Compound  Space group  Case  Functional  Remark  Result  expt.
Cu$_{2}$Al$_{2}$S$_{3}$Se  C2, #5  substitutional Pb on the Al site, 1 of 8 replaced  PET-OMat-S+D3(BJ) (machine-learned potential)  -  substitution energy 2.6 eV  -
Ti4WGe3  I4/mcm  (101) surface, 6.8 Å film  r²SCAN+SOC  doubtful: it includes the strain energy of another functional's geometry  specific surface energy 2.0 J/m^2  -
NbPd6Zn  P4/mmm  neutral Zn vacancy, 32-atom cell  HISS  -  density of electronic states g(E) within roughly 0.4 eV on either side of the Fermi level 0.336 states/eV per atom  -
La$_{2}$Pt$_{4}$PdGa$_{3}$  C222, #21  substitutional Ge on the Ga site (8-fold site), 1 of 9 replaced  r²SCAN  doubtful: the cells may differ in a second way, such as a distortion that only some of them made, so their differences needn't come from the stated change  density of electronic states g(E) within roughly 0.4 eV on either side of the Fermi level 0.433 states/eV per atom  -
TiTaO4  P2/c  (001) surface, 7.5 Å film  PBEsol+DMFT  -  largest paramagnetic-state d-shell local moment at long times 0.922 μ_B; largest instantaneous d-electron local moment 1.358 μ_B  -
Cd2SnO4  Pbam  neutral O vacancy (5-fold site), 28-atom cell, from the pure elements  HSE  doubtful: it includes the strain energy of another functional's geometry  ΔE$_{f}$ 3.6 eV  -
HfW2TiO8  Immm  (001) surface, 6.9 Å film  PBEsol+DMFT  -  largest paramagnetic-state d-shell local moment at long times 0.227 μ_B; largest instantaneous d-electron local moment 1.261 μ_B; quasiparticle mass enhancement factor m*/m$_{b}$ 1.192  -
HfVGe  P4/nmm  (001) surface, 7.2 Å film  GGA-PBEsol  -  calculated band-gap energy 0.0 eV  -
MgO (magnesium monoxide)  -  -  r²SCAN  -  threshold energy for strong absorption (10 per micrometer) 6.402 eV; R(589 nm) 6.693 %; real part of the complex refractive index at 589 nm 1.698; extinction coefficient κ (λ = 589 nm) 0.000; real part of the complex refractive index at 193 nm 1.957; extinction coefficient κ (λ = 193 nm) 0.155  refractive index = 1.73 (at 589 nm)
HfZrMoRh  P4mm  Ag substituting for Rh, 1 in 8  HSE  -  substitution energy 2.0 eV  -
RbInBiH  R3m  neutral H vacancy, 32-atom cell, from the pure elements  HSE  doubtful: it includes the strain energy of another functional's geometry  ΔE$_{f}$ 0.5 eV  -
Pb$_{4}$SnSSe$_{4}$ (11$\bar{2}$0) surface  R3m, #160  d$_{slab}$ = 4.3 Å  GGA-PBEsol  -  conduction band minimum below the vacuum level 3.3 eV  -